{"formula": "Mn2Ga2Si", "sg": "P-3m1", "case": "(0001) surface, 10.0 Å film", "xc": "r2SCAN+SOC", "near-Fermi-level density of states (DOS, window half-width ≈ 0.2 eV) [states/eV per atom]": 0.542, "largest atomic spin magnetic moment [μ_B]": 3.408, "maximum on-site orbital magnetic moment (absolute value) [μ_B]": 0.027}
{"formula": "trigonal Mg-Pd-Ag compound Mg4Pd2Ag3", "sg": "P-3m1, #164", "xc": "r²SCAN", "near-Fermi-level density of states (DOS, window half-width ≈ 0.2 eV) [states/eV per atom]": 0.333}
{"formula": "GaSb", "sg": "I-4m2", "case": "(100) surface, 13.6 Å film", "xc": "LDA", "near-Fermi-level density of states (DOS, window half-width ≈ 0.2 eV) [states/eV per atom]": 0.461}
{"formula": "Sc4AgZn5", "sg": "P4/mmm", "xc": "GGA-PBEsol", "near-Fermi-level density of states (DOS, window half-width ≈ 0.2 eV) [states/eV per atom]": 0.739, "G_VRH [GPa]": 46.71, "VRH-averaged elastic modulus E [GPa]": 119.0, "elastic tensor component C11 [GPa]": 117.9, "elastic tensor component C12 [GPa]": 75.28, "elastic tensor component C13 [GPa]": 69.37}
{"formula": "rhombohedral In5P4As(11-20)", "sg": "R-3m, #166", "case": "film 5.8 angstroms in thickness", "xc": "LDA", "near-Fermi-level density of states (DOS, window half-width ≈ 0.2 eV) [states/eV per atom]": 0.716}
{"formula": "hexagonal titanium indium tin carbide (Ti4InSnC2)", "sg": "P-6m2, #187", "xc": "r²SCAN", "near-Fermi-level density of states (DOS, window half-width ≈ 0.2 eV) [states/eV per atom]": 0.363}
{"formula": "SrMgAg5", "case": "(100) film, about 7 Å thick, with Au for the outermost Ag", "xc": "r²SCAN", "remark": "doubtful", "near-Fermi-level density of states (DOS, window half-width ≈ 0.2 eV) [states/eV per atom]": 0.402}
{"formula": "cubic Mg-Ta-Ru compound MgTaRu2(110)", "sg": "Fm-3m, #225", "case": "film 8.8 angstroms in thickness", "xc": "WC", "near-Fermi-level density of states (DOS, window half-width ≈ 0.2 eV) [states/eV per atom]": 0.838}
{"formula": "trigonal molybdenum cobalt nickel silicide (Mo3Co2NiSi3)", "sg": "P3m1, #156", "xc": "GGA-PBEsol", "near-Fermi-level density of states (DOS, window half-width ≈ 0.2 eV) [states/eV per atom]": 0.622, "G_VRH [GPa]": 34.00, "VRH-averaged elastic modulus E [GPa]": 96.69, "elastic tensor component C11 [GPa]": 249.4, "elastic tensor component C12 [GPa]": 197.4, "elastic tensor component C13 [GPa]": 165.0}
{"formula": "Pt8Pd", "sg": "I4/mmm", "xc": "r²SCAN", "near-Fermi-level density of states (DOS, window half-width ≈ 0.2 eV) [states/eV per atom]": 1.764}
{"formula": "trigonal Co-Ag-Al compound CoAgAl2", "sg": "P-3m1, #164", "xc": "r²SCAN", "near-Fermi-level density of states (DOS, window half-width ≈ 0.2 eV) [states/eV per atom]": 0.366, "spin polarization near EF [%]": -14.47, "largest atomic spin magnetic moment [μ_B]": 1.168}
{"formula": "padmaite (PdBiSe)", "case": "(001) face, film 9.6 angstroms in thickness", "xc": "MGGAC", "near-Fermi-level density of states (DOS, window half-width ≈ 0.2 eV) [states/eV per atom]": 0.476}
{"formula": "Nb2TiMoC4", "sg": "I-4m2", "xc": "SOGGA", "near-Fermi-level density of states (DOS, window half-width ≈ 0.2 eV) [states/eV per atom]": 0.408}
{"formula": "tetragonal tungsten titanium carbide (WTi3C4)", "sg": "I4/mmm, #139", "case": "(100) face, film 6.4 angstroms in thickness", "xc": "HSE12s", "near-Fermi-level density of states (DOS, window half-width ≈ 0.2 eV) [states/eV per atom]": 0.192}
{"formula": "triclinic BiTeSe4", "sg": "P-1, #2", "case": "two-dimensional (2D) nanosheet, 3 layers thick", "xc": "r2SCAN+D3(BJ)", "near-Fermi-level density of states (DOS, window half-width ≈ 0.2 eV) [states/eV per atom]": 0.536}
{"formula": "NiTi", "sg": "P21/m", "case": "(001) surface, 18.6 Å film", "xc": "r²SCAN", "near-Fermi-level density of states (DOS, window half-width ≈ 0.2 eV) [states/eV per atom]": 0.564}